DFT results

formula & space group & theory & remark & result \\
\hline
Sc3S4 & C2/m & DFT-r2SCAN & - & C11 117 GPa; C12 43.9 GPa; C13 38.7 GPa; C22 155 GPa; C23 28.5 GPa; C33 148 GPa \\
Ba3Fe2TiO8 & Ama2 & r2SCAN+U & - & C11 200 GPa; C12 45.6 GPa; C13 54.7 GPa; C22 228 GPa; C23 75.7 GPa; C33 207 GPa \\
Y6CAs2 & P2_1/c & DFT-r2SCAN & - & C11 102 GPa; C12 42.2 GPa; C13 33.9 GPa; C22 131 GPa; C23 53.0 GPa; C33 102 GPa \\
Hg5Te4S & R3m & r2SCAN+rVV10 & - & C11 66.3 GPa; C12 35.9 GPa; C13 32.1 GPa; C33 71.5 GPa; C44 10.1 GPa; C14 -6.5 GPa \\
RhPtZn3Sn2 & P6_3/mmc & DFT-r2SCAN & - & C11 174 GPa; C12 106 GPa; C13 89.8 GPa; C33 207 GPa; C44 46.8 GPa \\
BaCaGeS4 & P2_1/m & r2SCAN+rVV10 & elastically unstable & C44 18.8 GPa; C55 30.1 GPa; C66 -2.9 GPa; C15 -15.5 GPa; C25 1.1 GPa; C35 7.8 GPa \\
B20 OsSi & - & DFT-r2SCAN & - & C11 268 GPa; C12 202 GPa; C44 166 GPa \\
InHf3F15 & R-3c & DFT-r2SCAN & - & C11 159 GPa; C12 59.5 GPa; C13 80.1 GPa; C33 203 GPa; C44 93.3 GPa; C14 42.9 GPa \\